| crystal | symmetry | system | theory | remark | computed band gap [eV] | experiment |
|---|---|---|---|---|---|---|
| MnPdSeS₃ | Cm, No. 8 | on the lattice of MnNiSeS3 | hybrid DFT (HSE06) | - | 0.00 | - |
| Ba₂GaNbO₆ | P4/mmm, No. 123 | -2.4% uniaxial strain along [100] | DD-RSH-CAM | - | 3.11 | - |
| CaMg2Ir | Cmcm | +1% biaxial strain in the (001) plane | SCAN+rVV10 | - | 0.00 | - |
| La₂Pd₂Sn | P4/mbm, No. 127 | - | HSE12 | - | 0.00 | - |
| Zr₂InTe₄ | P2/m, No. 10 | - | HISS | - | 0.00 | - |
| La₂Hf₂O₇ | C2/m, No. 12 | - | evGW0@r2SCAN | - | 6.08 | La2Hf2O7 (amorphous): optical gap 5.45 eV (film, indirect, annealed at 900 C, transmittance Tauc plot) |
| Hf2MnCo3 | R-3m | - | hybrid DFT (HSE06) | - | 0.00 | - |
| CuGaP₂Se₆ | P3̄1c, No. 163 | - | DFT-LDA | doubtful: the gap is so narrow that the bands may be crossed or inverted | 0.10 | - |
| Zr₄N₄AtI₃ | Pmm2, No. 25 | - | HSE06+D3(BJ) | - | 1.96 | - |
| InSeF | C2/m | - | HSE06+D3(BJ) | - | 1.89 | - |
| NbNi2Al8 | Immm | +1.5% biaxial strain in the (100) plane | r2SCAN+rVV10 | - | 0.00 | - |
| AgCu₅ | P6̄2m, No. 189 | - | HISS | - | 0.00 | - |